Calculated properties

tetragonal GdOs₂Si₂ [I4/mmm], (100) face, film thickness 4.1 Å; PBEsol+SOC; work function: 4.4 eV